{"formula": "TaSi5C6", "sg": "P3m1", "case": "+3% biaxial strain in (0001), no Poisson relaxation", "xc": "GGA-PBE", "nearest-neighbor distance averaged over all atoms [Å]": 1.945, "shortest bond length from Si to its first coordination sphere [Å]": 1.917, "longest Si bond length in the first coordination shell [Å]": 1.964}
{"formula": "GaAs", "case": "[111] axis strained by -4.5%, remaining dimensions unchanged", "xc": "GGA-PBE", "nearest-neighbor distance averaged over all atoms [Å]": 2.423, "shortest bond length from As to its first coordination sphere [Å]": 2.423, "longest As bond length in the first coordination shell [Å]": 2.462}
{"formula": "CrMn3O8", "sg": "C2/m", "case": "[001] axis strained by +1.6%, remaining dimensions unchanged", "xc": "GGA-PBE", "nearest-neighbor distance averaged over all atoms [Å]": 1.898, "shortest bond length from Cr to its first coordination sphere [Å]": 1.906, "longest Cr bond length in the first coordination shell [Å]": 1.920}
{"formula": "TaNbP2", "sg": "Imm2", "case": "sheared by +4.5% between the [010] and [001] axes", "xc": "GGA-PBE", "nearest-neighbor distance averaged over all atoms [Å]": 2.518, "shortest bond length from Ta to its first coordination sphere [Å]": 2.502, "longest Ta bond length in the first coordination shell [Å]": 2.573}
{"formula": "In5PAs2Sb2", "sg": "Imm2", "case": "+3% biaxial strain in (001), no Poisson relaxation", "xc": "GGA-PBE", "nearest-neighbor distance averaged over all atoms [Å]": 2.733, "shortest bond length from Sb to its first coordination sphere [Å]": 2.878, "longest Sb bond length in the first coordination shell [Å]": 2.918}
{"formula": "Tl2TeCl6", "sg": "Fm-3m", "case": "+1.5% biaxial strain in (001), no Poisson relaxation", "xc": "LDA", "nearest-neighbor distance averaged over all atoms [Å]": 2.723, "shortest bond length from Te to its first coordination sphere [Å]": 2.509, "longest Te bond length in the first coordination shell [Å]": 2.515}
{"formula": "ZrNbCN", "sg": "P4/mmm", "case": "+1% biaxial strain in (001), no Poisson relaxation", "xc": "GGA-PBEsol", "nearest-neighbor distance averaged over all atoms [Å]": 2.239, "shortest bond length from Nb to its first coordination sphere [Å]": 2.239, "longest Nb bond length in the first coordination shell [Å]": 2.289}
{"formula": "CdZnSn2O6", "sg": "R3", "case": "sheared by +2.4% between the [0001] and [11-20] axes", "xc": "GGA-PBE", "nearest-neighbor distance averaged over all atoms [Å]": 2.084, "shortest bond length from Cd to its first coordination sphere [Å]": 2.221, "longest Cd bond length in the first coordination shell [Å]": 2.561}